Within r2SCAN, titanium palladium germanide (Ti2Pd9Ge) in P4/mmm is found to have a lattice parameter along the a axis of 3.892 Å and a unit-cell edge length c of 11.70 Å.